First-principles data

Ti3CoRh2 [P4/mmm]; LDA (remark: doubtful); net moment 0.00 μB per atom
In2Ga3BP6 [Pmm2]; HSE06; calculated smallest direct gap 1.106 eV; hole mass (harmonic mean over directions) 0.262 m_e